Calculated properties

compound & system & theory & remark & NQCC C_Q for Ga-71 [MHz] & η (EFG) \\
\hline
InGaZnO4 in the amorphous state & Ga atom (bonded to 5 O; 3.44 Å from the defect) at interstitial H (charge -1; as a hydroxyl; nearest metals Zn at 2.6 Å, Zn at 2.7 Å, In at 2.7 Å, In at 2.9 Å and Zn at 3.4 Å) & r2SCAN meta-GGA & such values missed their lab check; a learned potential made the glass; it may ionize in a larger cell; metals trap two of the electrons, and in HSE06 such forms are almost never as stable as charge +1 & 18.5 & 0.74 \\